Simulation summary

## tetragonal Li₈SnSi (space group P4/m, #83)
derived from the RPA on formation and cohesion (on PBEsol's orbitals) results
E_form(RPA) normalised by the number of Li atoms: -0.38 eV